| Formula | Space group | System | lab value | Functional | Result |
|---|---|---|---|---|---|
| Mg2Zn2SiN4 | I-42m | - | - | r2SCAN meta-GGA | cell volume per atom 11.3 Å3/atom |
| Ni₂Fe₄Y₉ | P1̄ | - | - | r2SCAN meta-GGA | bulk modulus B_0 55 GPa |
| half-Heusler IrTiAs | F4̄3m | (110) facet | - | DFT (PBEsol) | workfunction 4.22 eV |
| BeSiN2 | R32 | - | BeSiN2 (wurtzite, P63mc): density = 3.24 g/cm³ (X-ray density) | HSE06 hybrid DFT | theoretical direct band gap 5.02 eV; ρ 2.68 g/cm3; formation energy with respect to competing phases 147 meV per atom |